First-principles data

Cu2ScGaO4 (P-31m) was studied in WC, where its electron band mass equals 0.58 mₑ.